DFT results

SevenNet-l3i5 (machine-learned potential) predicts that InGaZnO4 [R3m] (+2.4% biaxial strain in the (0001) plane, other dimensions held) has a lowest optical phonon frequency at Γ (imaginary shown as negative) of 86.51 cm^-1.

DFT (PBEsol) gives Hf1 O8 Ti2 Zr1 [Pmm2] a lowest optical phonon frequency at Γ (imaginary shown as negative) of -151.2 cm^-1.

DFT (PBEsol) gives C1 O6 Si2 [C222] a lowest optical phonon frequency at Γ (imaginary shown as negative) of -149.8 cm^-1.

PET-MAD-S 1.6 (machine-learned potential) predicts that Bi2 Ge2 Se2 Te3 [Cm] has a lowest optical phonon frequency at Γ (imaginary shown as negative) of -106.6 cm^-1.

DFT (PBEsol) gives marcasite-type ruthenium diarsenide (at 16 GPa) a lowest optical phonon frequency at Γ (imaginary shown as negative) of 133.2 cm^-1.

DFT (PBEsol) gives silver aluminum ditelluride (AgAlTe2) [P-3m1] a lowest optical phonon frequency at Γ (imaginary shown as negative) of 56.58 cm^-1.

revPBE+D3(BJ) predicts that zincblende indium monoarsenide (-3% biaxial strain in the (001) plane) (remark: doubtful: the smearing may have much effect on the result) has a lowest optical phonon frequency at Γ (imaginary shown as negative) of 222.0 cm^-1.

PET-MAD-S 1.6 (machine-learned potential) gives Ag1 Cs1 O1 [I4/mmm] (+1% biaxial strain in the (001) plane) a lowest optical phonon frequency at Γ (imaginary shown as negative) of 34.00 cm^-1.

SevenNet-l3i5 (machine-learned potential) gives T2 phase W5B2Si a lowest optical phonon frequency at Γ (imaginary shown as negative) of 86.64 cm^-1.

DFT (PBE) gives Li1 S2 Sc1 [R-3m] (-2% biaxial strain in the (0001) plane) a lowest optical phonon frequency at Γ (imaginary shown as negative) of 190.8 cm^-1.

DFT (PBEsol) predicts that WC-type niobium(III) nitride [P-6m2] has a lowest optical phonon frequency at Γ (imaginary shown as negative) of 525.7 cm^-1.

SevenNet-l3i5 (machine-learned potential) predicts that S1 Se1 Sn3 Te1 [P3m1] has a lowest optical phonon frequency at Γ (imaginary shown as negative) of 43.57 cm^-1.

MACE-MPA-0 (machine-learned potential) predicts that Hg1 Mg1 Te3 Zn1 [P3m1] (-4.5% biaxial strain in the (0001) plane) has a lowest optical phonon frequency at Γ (imaginary shown as negative) of 19.82 cm^-1.

DFT (PBEsol) gives mercury monochloride (HgCl) [I41/amd] a lowest optical phonon frequency at Γ (imaginary shown as negative) of -223.2 cm^-1.

DFT (PBE) predicts that Mo1 O12 W3 [P4] (+1.5% biaxial strain in the (001) plane) has a lowest optical phonon frequency at Γ (imaginary shown as negative) of -400.7 cm^-1.

PET-OMat-S (machine-learned potential) gives Ag3 Ca2 Ga3 [Pm] a lowest optical phonon frequency at Γ (imaginary shown as negative) of 42.61 cm^-1.

DFT (PBEsol) predicts that Bi1 Cu1 Li1 [F-43m] has a lowest optical phonon frequency at Γ (imaginary shown as negative) of 126.4 cm^-1.

MS2 predicts that an atomically thin sheet of platinum disulphide (PtS2) has a lowest optical phonon frequency at Γ (imaginary shown as negative) of 306.4 cm^-1.

MACE-MPA-0 (machine-learned potential) predicts that Ni2 S1 Se1 [R-3m] has a lowest optical phonon frequency at Γ (imaginary shown as negative) of 79.97 cm^-1.

AM05 predicts that Cl5 Li2 Na3 [C2/m] has a lowest optical phonon frequency at Γ (imaginary shown as negative) of 53.04 cm^-1.

PET-MAD-S 1.6 (machine-learned potential) predicts that Hf1 Nb3 Si4 [Pm] has a lowest optical phonon frequency at Γ (imaginary shown as negative) of 134.8 cm^-1.

GFN1-xTB (tight binding) gives Br1 Cl2 Cu3 [Immm] a lowest optical phonon frequency at Γ (imaginary shown as negative) of 67.10 cm^-1.

PBE+D3(BJ) gives TaMoS2Se2 [P-6m2] (-1.2% biaxial strain in the (0001) plane) a lowest optical phonon frequency at Γ (imaginary shown as negative) of 26.21 cm^-1.

DFT (PBEsol) predicts that spinel Y2CdS4 [Fd-3m] has a lowest optical phonon frequency at Γ (imaginary shown as negative) of 52.94 cm^-1 and a birefringence n_∥ − n_⊥ relative to the optic axis of 0.000.